DFT results

Task: estimate the TASK result for F-decorated O vacancy near the interface of amorphous ZrO₂ on amorphous Al₂O₃ (distance from interface 1 into the amorphous Al₂O₃: 0.9 Å) (remark: one site in one model; the same calculation in HSE06 missed its lab check).
Answer: trap energy E_T − E_V for the +1/0 transition, with respect to the a-ZrO₂ valence band 4.37 eV

Q: What does HISS give for O vacancy near the amorphous ZrO₂/amorphous SiO₂ interface (site in the amorphous ZrO₂ film, 4.7 Å off interface 2, CN = 2 (Zr)) (remark: one site in one model; the glass itself may hold the carrier; includes a wider rearrangement of the stack; not converged with the cell's size; an unsure charge correction; a lower structure may be missing; the same calculation in HSE06 missed its lab check)?
A: The trap energy E_T − E_V for the +2/0 transition, with respect to the a-ZrO₂ valence band is 5.01 eV.